ordered Ta₁.₅Nb₀.₅O₅ (Pm) | r²SCAN | ΔEf -3.0 eV atom⁻¹
Zr2Ti3N5 (Immm) | r2SCAN+SOC (remark: doubtful: it includes the strain energy of another functional's geometry) | ΔEf -1.9 eV atom⁻¹
Hg₃Zn₂SeTe₄ (Imm2) | r2SCAN+D4 (remark: doubtful: it includes the strain energy of another functional's geometry) | ΔEf -0.3 eV atom⁻¹
Sr₄TaSbN₂O₆ (Amm2) | GGA-PBEsol | ΔEf -2.3 eV atom⁻¹